Simulation summary

We ran optB88-vdW//r2SCAN+rVV10 on the reaction RuO4 → RuO3* + O* on W(110) surface covered by half a monolayer of oxygen on triply coordinated sites in a (2×1) pattern (simulation cell cross-section 1.13 nm²) (remark: r2SCAN+rVV10 missed its lab check on barriers; a higher saddle may lie on the way; a lower path may exist; other bonds change too) and found that its TS energy relative to separated reactants is -6.27 eV.

When the reaction O-[C3H9Si]* + MoCl5 → O-MoCl4* + [C3H9Si]Cl at a full inhibitor layer of (dimethylamino)trimethylsilane (bound by SiMe3(NMe2) + H* → SiC3H9* + C2H7N; 2.5 per nm²) on α-cristobalite SiO2(101) surface with a single-silanol density of 4.9 nm⁻² (simulation cell cross-section 1.63 nm²) is calculated with optB88-vdW//r2SCAN+rVV10 (remark: not checked against measurements; a higher saddle may lie on the way), the TS energy relative to separated reactants is 2.52 eV and the transition-state energy relative to the adsorbed state is 3.15 eV.

We ran rev-vdW-DF2//r2SCAN+rVV10 on the reaction Ru(acac)2(CO)2 → Ru(acac)2(CO)* + CO* (Ru(acac)2(CO)2 = bis(acetylacetonato)dicarbonylruthenium) at a full inhibitor layer of butanethiol (bound by BuSH → C4H9S* + ½ H2; 5.7 per nm²), less one molecule per cell, on clean Ru(0001) surface (simulation cell cross-section 1.57 nm²) (remark: not checked against measurements; a higher saddle may lie on the way; from a constrained structure, not a true saddle; the inhibitors move aside, over an unknown barrier) and found that its TS energy relative to separated reactants is 2.47 eV, its transition-state energy relative to the adsorbed state is 3.15 eV and its change in transition-state energy on inhibition, inhibited minus uninhibited, most favourable site on each surface is 5.47 eV.

When the reaction [C5H7O2]* + Ru(PhEt)(Et-chd) → [C5H7O2]Ru(PhEt)* + Et-chd (Ru(PhEt)(Et-chd) = (1-ethyl-1,4-cyclohexadiene)(ethylbenzene)ruthenium) at a full inhibitor layer of acetylacetone (enol) (bound by Hacac → C5H7O2* + ½ H2; 2.7 per nm²) on clean Cu(111) surface (simulation cell cross-section 1.48 nm²) is calculated with r2SCAN+rVV10 (remark: not checked against measurements; from a constrained structure, not a true saddle; the true top may be higher), the TS energy relative to separated reactants is 1.18 eV and the transition-state energy relative to the adsorbed state is 1.88 eV.